When Hf<sub>2</sub>CN in Pm, no. 6 ([001]–[100] shear strain: +1.2%) is calculated with r2SCAN, the DOS within ~0.4 eV of E<sub>F</sub> is 0.208 states/eV per atom, the energy difference ΔE with respect to the unstrained lattice is 1.078 meV per atom and the σ<sub>shear</sub> is 2.433 GPa.